Computed values

Compound  Space group  Method  Remark  Formation energy from the elements [eV atom⁻¹]
InGa4N2As3  R3m, No. 160  DFT (LDA)  doubtful: it includes the strain energy of another functional's geometry  -0.1
IrCo3  P-6m2, No. 187  MACE-MPA-0 (machine-learned potential)  -  0.1
Al2Te2S3  C2/m, No. 12  HSE06+D3(BJ)  -  -0.6
W5Ag3  Immm, No. 71  SevenNet-l3i5 (machine-learned potential)  doubtful: it relaxed to a cell whose proportions differ from the given one's by over 8%  0.6